Calculated properties

According to GGA-PBE, orthorhombic BaCaF2Cl2 [Imma] (remark: doubtful: the cell and its end members may not have kept one structure) has a ΔH_mix relative to CaFCl (P4/nmm) and BaFCl (P4/nmm) of 33.26 meV per atom.